| Formula | Space group | System | Method | Remark | Result |
|---|---|---|---|---|---|
| TiCo | Pm-3m | -2.4% [111] uniaxial strain | vdW-DF | doubtful | largest spin moment on one atom 0.809 μB |
| InGa2Al4P7 | Imm2 | - | GGA-PBEsol | - | volume 21 Å³ per atom |
| CuInBr4 | C2/m | - | r2SCAN+D3(BJ) | - | formation energy -0.9 eV per atom |
| Cs2CAs2 | I4/mmm | - | WC | without LO-TO splitting | highest zone-center phonon frequency 1091 cm⁻¹ |
| CoNi2Al3 | P4/mmm | - | DFT-LDA | - | density of states within about 0.2 eV of the Fermi level 0.480 states/eV per atom |
| MgCdZn2O4 | R3m | -2% uniaxial strain along [0001] | LDA+U | - | computed smallest direct gap 0.701 eV |
| Sc3Ag3VTe8 | R-3m | - | HSE | - | net magnetic moment 0.1 μB per atom |
| KHg2F5 | Immm | - | GGA-PBEsol | - | shear modulus (Hill average) 16.45 GPa; Young's modulus (Hill average) 44.60 GPa; Poisson's ratio (Hill average) 0.355; longitudinal speed of sound in a polycrystal 3.186 km/s; transverse speed of sound in a polycrystal 1.508 km/s |
| Fe14AlPb | Cmmm | - | HSE | doubtful: the cell isn't fully relaxed | density of states within about 0.4 eV of the Fermi level 0.339 states/eV per atom; spin polarisation near the Fermi level -26.85 %; largest spin moment on one atom 3.194 μB |
| PuSn | Fm-3m | - | GGA-PBEsol | not the ground state; without LO-TO splitting | highest zone-center phonon frequency 137 cm⁻¹ |
| NbSn2Se2Te4 | P3m1 | - | r2SCAN+rVV10 | - | density of states within about 0.2 eV of the Fermi level 0.732 states/eV per atom |
| Hg3Zn5S6Te2 | P3m1 | under uniaxial strain of +1% in the [0001] direction, other dimensions fixed | revPBE0 | - | computed smallest direct gap 1.228 eV; energy relative to the unstrained cell 0.855 meV/atom; uniaxial stress, positive in tension 1.114 GPa |
| lithium hexafluoroplumbate | P321 | - | GGA-PBEsol | without LO-TO splitting | highest zone-center phonon frequency 515 cm⁻¹ |
| As2STe2 | R-3m | in the Sc2STe2 lattice | rev-vdW-DF2 | - | computed band gap 0.6 eV |
| CoNiCl6 | P-31m | +3% [0001] uniaxial strain | r2SCAN+rVV10 | - | net magnetic moment 0.1 μB per atom |
| nickel monoaluminide | R-3m | - | optB88-vdW | doubtful: it includes the strain energy of another functional's geometry | energy relative to the CsCl type structure 257.5 meV/atom |
| ZrRhGa | Pnma | - | vdW-DF-C09 | - | volume 17 Å³ per atom |
| CdIn7 | Fm-3m | - | AM05 | doubtful: it includes the strain energy of another functional's geometry | formation energy 0.0 eV per atom |
| La2MnFe3As4 | P-4m2 | - | SevenNet-0 (machine-learned potential) | not the ground state; without LO-TO splitting | highest zone-center phonon frequency 256 cm⁻¹ |
| CrPd | P4/mmm | - | GGA-PBEsol | - | density of states within about 0.4 eV of the Fermi level 1.192 states/eV per atom; shear modulus (Hill average) 95.93 GPa; Young's modulus (Hill average) 235.6 GPa; highest zone-centre vibration of the computed cell 275.6 cm⁻¹; largest spin moment on one atom 2.196 μB; magnetocrystalline anisotropy (positive for an easy axis) 0.040 meV/atom |
| PtAs | P63/mmc | - | GGA-PBEsol | - | density of states within about 0.2 eV of the Fermi level 0.475 states/eV per atom; mean Fermi velocity 6.840 10⁵ m/s; shear modulus (Hill average) 26.56 GPa; Young's modulus (Hill average) 75.52 GPa; elastic constant C11 192.9 GPa; elastic constant C12 140.3 GPa |
| CrRh5 | P4/mmm | +1.2% [100] uniaxial strain | MS-B86bl | - | computed band gap 0.0 eV |
| LaInSe3 | R3m | - | PET-OMAD-S+D3(BJ) (machine-learned potential) | - | bulk modulus 44 GPa |
| Au4Sc4TeSe7 | Pm | in the Au4In4TeSe7 lattice | r²SCAN | doubtful: a control may not isolate what it is meant to, or may not be quite as described | computed smallest direct gap 1.378 eV |
| ZnIn4P4Se | R3m | - | SevenNet-0 (machine-learned potential) | without LO-TO splitting | highest zone-center phonon frequency 334 cm⁻¹ |
| Pt2P | P4/mmm | - | SCAN+rVV10 | - | density of states within about 0.4 eV of the Fermi level 0.315 states/eV per atom |
| KSbCl4 | C2/m | - | HSE06+D3(BJ) | - | computed smallest direct gap 2.883 eV; hole mass (harmonic mean over directions) 1.324 m_e |
| RbAs4N3O6 | P6/mmm | - | HSE06+D3(BJ) | - | computed smallest direct gap 4.483 eV; hole mass (harmonic mean over directions) 1.879 m_e; median energy of the optical transitions 8.711 eV |
| nickel gallium sulfide | C2/m | -3% biaxial strain parallel to (001) | HSE06+D3(BJ) | - | net magnetic moment 0.0 μB per atom |
| HfFe2In | P4/mmm | - | GGA-PBEsol | - | lowest optical phonon at the zone centre (negative if imaginary) 116.0 cm⁻¹ |
| sodium uranate(V) | Pm-3m | - | GGA-PBEsol | - | lowest optical phonon at the zone centre (negative if imaginary) -66.50 cm⁻¹ |
| CdSn2O2Cl2 | C2/m | - | rev-vdW-DF2 | - | hole mass (harmonic mean over directions) 1.429 m_e |